First-principles data

[r²SCAN] polar Pca2₁ phase of HfO2 with 6.25 cat.% Gd and compensating vacancies on 1.56% of O sites, film constrained in plane to the (001) net of the polar phase, biaxially strained by -1%, own lowest-energy orientation, alloy modeled by one Hf30Gd2O63 SQS (remark: not checked against measurements): smallest pseudocubic lattice constant = 4.999 Å, intermediate pseudo-cubic cell parameter = 5.125 Å, max(apc, bpc, cpc) = 5.214 Å
[r2SCAN+rVV10] ZrO2 in the antipolar Pbca structure with a cation-site Sn doping level of 6.25%, film constrained in plane to the (001) net of the polar phase, biaxially strained by +2%, own lowest-energy orientation, alloy modeled by one Zr30Sn2O64 SQS (remark: not checked against measurements): smallest pseudocubic lattice constant = 4.946 Å, intermediate pseudo-cubic cell parameter = 5.158 Å, max(apc, bpc, cpc) = 5.381 Å
[GGA-PBEsol] P42/nmc tetragonal ZrO2, Nd on 6.25% of cation sites, compensating O vacancies on 1.56% of O sites, film constrained in plane to the (111) net of the polar phase, biaxially strained by +2%, own lowest-energy orientation, alloy modeled by one Zr30Nd2O63 SQS (remark: not checked against measurements; the tetragonal cell is distorted, and is tetragonal only on average): smallest pseudocubic lattice constant = 5.132 Å, intermediate pseudo-cubic cell parameter = 5.133 Å, max(apc, bpc, cpc) = 5.253 Å
[GGA-PBEsol] Sc/Mo co-doped tetragonal ZrO2 (P42/nmc) with 12.5% Sc and 6.25% Mo on the cation sites, unstressed, disorder represented by a single Zr26Sc4Mo2O64 quasirandom cell (remark: not checked against measurements): smallest pseudocubic lattice constant = 5.060 Å, intermediate pseudo-cubic cell parameter = 5.079 Å, max(apc, bpc, cpc) = 5.161 Å
[GGA-PBEsol] antipolar orthorhombic Pbca Hf0.5Zr0.5O2 with 1.56% uncompensated O vacancies on the O sites, film constrained in plane to the (111) net of the polar phase, biaxially strained by -2%, own lowest-energy orientation, alloy modeled by one Hf16Zr16O63 SQS (remark: not checked against measurements): smallest pseudocubic lattice constant = 4.978 Å, intermediate pseudo-cubic cell parameter = 5.014 Å, max(apc, bpc, cpc) = 5.194 Å
[r²SCAN] orthorhombic Hf0.5Zr0.5O2 (Pbcn, nonpolar) doped with 6.25 cation% La and 3.12 anion% Cl, unstressed, disorder represented by a single Hf15Zr15La2O62Cl2 quasirandom cell (remark: not checked against measurements): smallest pseudocubic lattice constant = 5.041 Å, intermediate pseudo-cubic cell parameter = 5.264 Å, max(apc, bpc, cpc) = 5.687 Å
[r²SCAN] polar orthorhombic (Pca21) ZrO2, in-plane lattice fixed to the polar phase's (101) plane at -3% biaxial strain, most stable orientation of this phase (remark: not checked against measurements): smallest pseudocubic lattice constant = 4.920 Å, intermediate pseudo-cubic cell parameter = 5.093 Å, max(apc, bpc, cpc) = 5.286 Å
[GGA-PBEsol] tetragonal (P42/nmc) ZrO2 with Y on 3.12% of the cation sites and Cl on 1.56% of the anion sites, stress-free, one quasi-random Zr31YO63Cl cell (remark: not checked against measurements): smallest pseudocubic lattice constant = 5.104 Å, intermediate pseudo-cubic cell parameter = 5.106 Å, max(apc, bpc, cpc) = 5.227 Å
[GGA-PBEsol] Mg/Mo co-doped tetragonal HfO2 (P42/nmc) with 6.25% Mg and 6.25% Mo on the cation sites, unstressed, disorder represented by a single Hf28Mg2Mo2O64 quasirandom cell (remark: not checked against measurements; the tetragonal cell is distorted, and is tetragonal only on average): smallest pseudocubic lattice constant = 5.057 Å, intermediate pseudo-cubic cell parameter = 5.061 Å, max(apc, bpc, cpc) = 5.153 Å
[r²SCAN] O-deficient, Pr-doped monoclinic Hf0.5Zr0.5O2 (P21/c), 12.5% of cation sites holding Pr and 3.12% of O sites empty for charge neutrality, unstressed, disorder represented by a single Hf14Zr14Pr4O62 quasirandom cell (remark: not checked against measurements): smallest pseudocubic lattice constant = 5.202 Å, intermediate pseudo-cubic cell parameter = 5.254 Å, max(apc, bpc, cpc) = 5.356 Å
[r2SCAN+rVV10] Hf0.5Zr0.5O2 in the antipolar Pbca structure with a cation-site Ti doping level of 12.5%, film constrained in plane to the (001) net of the polar phase, biaxially strained by +2%, own lowest-energy orientation, alloy modeled by one Hf14Zr14Ti4O64 SQS (remark: not checked against measurements): smallest pseudocubic lattice constant = 4.891 Å, intermediate pseudo-cubic cell parameter = 5.096 Å, max(apc, bpc, cpc) = 5.340 Å
[DFT-LDA] Hf0.5Zr0.5O2 (Pbcn, SG 60), film constrained in plane to the (101) net of the polar phase, biaxially strained by +3%, own lowest-energy orientation, alloy modeled by one Hf16Zr16O64 SQS (remark: not checked against measurements): smallest pseudocubic lattice constant = 4.936 Å, intermediate pseudo-cubic cell parameter = 5.147 Å, max(apc, bpc, cpc) = 5.579 Å
[GGA-PBEsol] antipolar Pbca-HfO2 with 6.25% of the host cations replaced by scandium and 1.56% of the oxygen sites left vacant to compensate, film constrained in plane to the (001) net of the polar phase, biaxially strained by -1%, own lowest-energy orientation, alloy modeled by one Hf30Sc2O63 SQS (remark: not checked against measurements): smallest pseudocubic lattice constant = 4.967 Å, intermediate pseudo-cubic cell parameter = 5.081 Å, max(apc, bpc, cpc) = 5.169 Å
[r2SCAN+rVV10] O-deficient, Ga-doped monoclinic Hf0.75Zr0.25O2 (P21/c), 12.5% of cation sites holding Ga and 3.12% of O sites empty for charge neutrality, unstressed, disorder represented by a single Hf21Zr7Ga4O62 quasirandom cell (remark: not checked against measurements): smallest pseudocubic lattice constant = 5.107 Å, intermediate pseudo-cubic cell parameter = 5.111 Å, max(apc, bpc, cpc) = 5.311 Å
[r2SCAN+rVV10] monoclinic (P21/c) Hf0.75Zr0.25O2 with Y on 12.5% of the cation sites and compensating vacancies on 3.12% of the O sites, stress-free, one quasi-random Hf21Zr7Y4O62 cell: smallest pseudocubic lattice constant = 5.151 Å, intermediate pseudo-cubic cell parameter = 5.206 Å, max(apc, bpc, cpc) = 5.305 Å
[r2SCAN+rVV10] P42/nmc tetragonal HfO2, Be on 3.12% of cation sites, compensating O vacancies on 1.56% of O sites, film constrained in plane to the (111) net of the polar phase, biaxially strained by -2%, own lowest-energy orientation, alloy modeled by one Hf31BeO63 SQS (remark: not checked against measurements; the tetragonal cell is distorted, and is tetragonal only on average): smallest pseudocubic lattice constant = 5.064 Å, intermediate pseudo-cubic cell parameter = 5.064 Å, max(apc, bpc, cpc) = 5.116 Å
[r²SCAN] Ba,Ta co-doped antipolar orthorhombic Pbca HfO2 with 6.25% Ba and 12.5% Ta on the cation sites, unstressed, disorder represented by a single Hf26Ta4Ba2O64 quasirandom cell (remark: not checked against measurements): smallest pseudocubic lattice constant = 5.042 Å, intermediate pseudo-cubic cell parameter = 5.100 Å, max(apc, bpc, cpc) = 5.265 Å
[r²SCAN] polar Pca2₁ phase of HfO2 with 6.25 cat.% Mg and compensating vacancies on 3.12% of O sites, film constrained in plane to the (111) net of the polar phase, biaxially strained by +2%, own lowest-energy orientation, alloy modeled by one Hf30Mg2O62 SQS (remark: not checked against measurements): smallest pseudocubic lattice constant = 5.079 Å, intermediate pseudo-cubic cell parameter = 5.123 Å, max(apc, bpc, cpc) = 5.223 Å
[r²SCAN] antipolar orthorhombic (Pbca) Hf0.5Zr0.5O2 with La on 6.25% of the cation sites and Ta on 6.25% of the cation sites, clamped to the polar phase's (001) plane at -2% biaxial strain, in its own lowest orientation, one quasi-random Hf14Zr14La2Ta2O64 cell (remark: not checked against measurements): smallest pseudocubic lattice constant = 4.987 Å, intermediate pseudo-cubic cell parameter = 5.185 Å, max(apc, bpc, cpc) = 5.274 Å
[r2SCAN+rVV10] P42/nmc tetragonal Hf0.75Zr0.25O2, Gd on 12.5% of cation sites, compensating O vacancies on 3.12% of O sites, unstressed, disorder represented by a single Hf21Zr7Gd4O62 quasirandom cell (remark: not checked against measurements; nearer to cubic than to tetragonal): smallest pseudocubic lattice constant = 5.118 Å, intermediate pseudo-cubic cell parameter = 5.125 Å, max(apc, bpc, cpc) = 5.127 Å
[r²SCAN] polar Pca2₁ phase of Hf0.5Zr0.5O2 with 12.5 cat.% Sc and compensating vacancies on 3.12% of O sites, film constrained in plane to the (111) net of the polar phase, biaxially strained by 0%, own lowest-energy orientation, alloy modeled by one Hf14Zr14Sc4O62 SQS (remark: not checked against measurements): smallest pseudocubic lattice constant = 5.059 Å, intermediate pseudo-cubic cell parameter = 5.102 Å, max(apc, bpc, cpc) = 5.231 Å
[r²SCAN] antipolar Pbca-Hf0.25Zr0.75O2 with 6.25% of the host cations replaced by strontium and 3.12% of the oxygen sites left vacant to compensate, unstressed, disorder represented by a single Zr23Hf7Sr2O62 quasirandom cell (remark: not checked against measurements): smallest pseudocubic lattice constant = 5.042 Å, intermediate pseudo-cubic cell parameter = 5.142 Å, max(apc, bpc, cpc) = 5.288 Å
[DFT-LDA] polar Pca2₁ phase of Hf0.5Zr0.5O2 with 12.5 cat.% Y and compensating vacancies on 3.12% of O sites, film constrained in plane to the (001) net of the polar phase, biaxially strained by 0%, own lowest-energy orientation, alloy modeled by one Hf14Zr14Y4O62 SQS (remark: not checked against measurements): smallest pseudocubic lattice constant = 5.036 Å, intermediate pseudo-cubic cell parameter = 5.078 Å, max(apc, bpc, cpc) = 5.195 Å
[GGA-PBEsol] tetragonal (P42/nmc) Hf0.5Zr0.5O2 with Mg on 6.25% of the cation sites and Ta on 12.5% of the cation sites, stress-free, one quasi-random Hf13Zr13Ta4Mg2O64 cell (remark: not checked against measurements; the tetragonal cell is distorted, and is tetragonal only on average): smallest pseudocubic lattice constant = 5.037 Å, intermediate pseudo-cubic cell parameter = 5.054 Å, max(apc, bpc, cpc) = 5.173 Å